First-principles data

compound	space group	method	result
Bi2Rh2NbLa	No. 31	r2SCAN+SOC	valence spin splitting 31 meV; valence spin splitting coefficient α 0.54 eV Å; conduction spin splitting 12 meV
CrO3	Amm2	r2SCAN+SOC	valence spin splitting 8 meV; conduction spin splitting 2 meV; conduction spin splitting coefficient α 0.17 eV Å
Cu3Cs3As2	No. 166	r2SCAN+SOC	valence spin splitting 0.00 meV; valence spin splitting coefficient α 0.00 eV Å; conduction spin splitting 0.00 meV; conduction spin splitting coefficient α 0.00 eV Å
beta-SnSe	Cmcm	r2SCAN+SOC	valence spin splitting 0.00 meV; valence spin splitting coefficient α 0.00 eV Å; conduction spin splitting 0.00 meV; conduction spin splitting coefficient α 0.00 eV Å
CaSrLi2Sb2	No. 164	r2SCAN+SOC	valence spin splitting 0.00 meV; valence spin splitting coefficient α 0.00 eV Å; conduction spin splitting 0.00 meV; conduction spin splitting coefficient α 0.00 eV Å
I2Cl	No. 5	r2SCAN+SOC	valence spin splitting 220 meV; conduction spin splitting 87 meV; conduction spin splitting coefficient α 0.69 eV Å
InTl3Rb2Cl6	No. 12	r2SCAN+SOC	valence spin splitting 0.00 meV; valence spin splitting coefficient α 0.00 eV Å; conduction spin splitting 0.00 meV; conduction spin splitting coefficient α 0.00 eV Å
C16H12CdN2O8	No. 13	r2SCAN+SOC	valence spin splitting 0.00 meV; valence spin splitting coefficient α 0.00 eV Å; conduction spin splitting 0.00 meV; conduction spin splitting coefficient α 0.00 eV Å
TiInCu3Se4	No. 11	r2SCAN+SOC	valence spin splitting 0.00 meV; valence spin splitting coefficient α 0.00 eV Å; conduction spin splitting 0.00 meV; conduction spin splitting coefficient α 0.00 eV Å
Rb2NpNb3O12	R-3m	r2SCAN+SOC	valence spin splitting 0.00 meV; valence spin splitting coefficient α 0.00 eV Å; conduction spin splitting 0.00 meV; conduction spin splitting coefficient α 0.00 eV Å
Na2NHSO3	No. 56	r2SCAN+SOC	valence spin splitting 0.00 meV; valence spin splitting coefficient α 0.00 eV Å; conduction spin splitting 0.00 meV; conduction spin splitting coefficient α 0.00 eV Å
Cs3TlAu6S5	P31m	r2SCAN+SOC	valence spin splitting 7 meV; conduction spin splitting 1 meV
NaH3Se2O6	No. 14	r2SCAN+SOC	valence spin splitting 0.00 meV; valence spin splitting coefficient α 0.00 eV Å; conduction spin splitting 0.00 meV; conduction spin splitting coefficient α 0.00 eV Å
LiYb2Cl5	C2/c	r2SCAN+SOC	valence spin splitting 0.00 meV; valence spin splitting coefficient α 0.00 eV Å; conduction spin splitting 0.00 meV; conduction spin splitting coefficient α 0.00 eV Å
NaAg4F5	I4/m	r2SCAN+SOC	valence spin splitting 0.00 meV; valence spin splitting coefficient α 0.00 eV Å; conduction spin splitting 0.00 meV; conduction spin splitting coefficient α 0.00 eV Å
Li2O2	P-6m2	r2SCAN+SOC	valence spin splitting 0.00 meV; conduction spin splitting 0.00 meV